Computed values

Li5MnCl8 (No. 65) / r2SCAN+U / m_e*[100]: 1.9 m_e
InGe2TaO8 (No. 119) / r²SCAN / electron eff. mass (ab plane): 0.40 m_e / m_e* along c: 0.34 m_e
C8H7ClO2S (P21/c) / r2SCAN+rVV10 / effective mass of electrons along the crystallographic b axis: 1.5 m_e / electron effective mass m_e* at 29° from a: 2.4 m_e / electron effective mass along a direction 29° from the reciprocal axis c*: 2.8 m_e
FePO4 (No. 20) / r2SCAN+U / effective mass of electrons along the crystallographic b axis: 20 m_e / m_e*[100]: 26 m_e
K2HgCl2F2 (No. 55) / r²SCAN / m_e* along c: 0.48 m_e / m_e*[100]: 0.58 m_e / effective mass of electrons along the crystallographic b axis: 0.92 m_e
C12H11F3N6 (No. 2) / r2SCAN+rVV10 / effective mass of electrons at an angle of 7° to the crystallographic c axis: 5.9 m_e / electron effective mass m_e* at 8° from a: 46 m_e
Cs2AgBr7 (I4/mmm) / r2SCAN+rVV10 / electron eff. mass (ab plane): 0.14 m_e / m_e* along c: 7.7 m_e
ZnNiScO4 (No. 15) / r2SCAN+U / electron effective mass m_e* at 3° from a: 1.3 m_e / effective mass of electrons along the crystallographic b axis: 1.8 m_e / electron effective mass along a direction 3° from the reciprocal axis c*: 1.9 m_e
Na3Li3MgCl8 (R-3m) / r²SCAN / electron eff. mass (ab plane): 0.45 m_e / m_e* along c: 0.42 m_e
Bi2PaMoO8 (Cmmm) / r²SCAN / m_e*[100]: 0.43 m_e / m_e* along c: 0.88 m_e / effective mass of electrons along the crystallographic b axis: 1.4 m_e
K3TlF4 (No. 38) / r²SCAN / effective mass of electrons along the crystallographic b axis: 0.73 m_e / m_e* along c: 0.76 m_e / m_e*[100]: 0.76 m_e
La2ScVS6 (No. 14) / r²SCAN / effective mass of electrons along the crystallographic b axis: 0.79 m_e / electron effective mass along a direction 3° from the reciprocal axis c*: 0.89 m_e / electron effective mass m_e* at 3° from a: 1.9 m_e
Bi2VSe4 (C2/m) / r2SCAN+rVV10 / effective mass of electrons along the crystallographic b axis: 0.19 m_e / electron mass 2° off the [101] direction: 0.47 m_e / electron mass 8° off the [10−1] direction: 1.4 m_e
CsBe2SbBr8 (No. 148) / r2SCAN+rVV10 / electron eff. mass (ab plane): 2.7 m_e / m_e* along c: 5.9 m_e
Fe5Nb(PO4)6 (No. 1) / r2SCAN+U / electron mass 2° off the [111] direction: 13 m_e / electron mass 19° off the [10−1] direction: 29 m_e / electron mass 12° off the [1−10] direction: 32 m_e
GaPO4 (No. 4) / r²SCAN / electron effective mass along a direction 5° from the reciprocal axis c*: 0.54 m_e / effective mass of electrons along the crystallographic b axis: 0.55 m_e / electron effective mass m_e* at 5° from a: 0.56 m_e